DFT results

Formula; System; Method; Remark; Result
dehydrated amorphous SiO₂ with strained, exposed Si sites and 1.4 free OH/nm²; "C atom (in C9H24N3Zr; bonded to 3 H and N; C-N 1.45 Å) of reacted Zr(NEtMe)4 (split into C9H24N3Zr (on O and Si) and C3H8N (on Si)), surface coverage 0.69 nm⁻²"; r2SCAN on r2SCAN+rVV10 geometries; "one small patch, and a learned potential made the glass; the surface is metastable, as it has a lower form; other products may be lower"; "net Bader charge of the carbon atom in the ground state 0.38 e; C Bader charge (core-hole state, incl. hole charge) -0.73 e; core-hole-induced increase in the adsorbate's Bader electron count (overestimates CT) 0.11"
Mo(110), with half a layer of O in threefold hollows (2×1); "C atom (bonded to H, 2 C and Hf; one of 10 alike) of intact adsorbed HfCp2Me2, coverage 0.89 per nm²"; r2SCAN on r2SCAN+rVV10 geometries; at best metastable, as a reacted form is lower; "net Bader charge of the carbon atom in the ground state -0.23 e; CLS_max − CLS_min for C 1s over like atoms (initial state) 0.28 eV"
monoclinic HfO₂(1̄11) hydroxylated to 2.3 bridged and 2.3 terminal OH groups/nm²; C atom (bonded to O, and to Hf of the surface) of intact adsorbed CO, surface coverage 0.76 nm⁻²; r2SCAN on r2SCAN+rVV10 geometries; less sure, as electrons probably drifted into a level that the hole pulls down; "C Bader charge (core-hole state, incl. hole charge) 0.74 e; core-hole-induced increase in the adsorbate's Bader electron count (overestimates CT) 0.65"
adsorbate-free Ru (0001) facet; "C atom (in C4H12N2Si; bonded to 3 H and N; one of 4 alike) of reacted SiH2(NMe2)2 (split into C4H13N2Si (on Ru) and H (on Ru)), surface coverage 0.99 nm⁻²"; r2SCAN on r2SCAN+rVV10 geometries; "other products may be lower; the hole is probably overscreened in this small cell; a charge-transfer final state, so the main line may lie higher"; "C Bader charge (core-hole state, incl. hole charge) -0.77 e; core-hole-induced increase in the adsorbate's Bader electron count (overestimates CT) 0.55"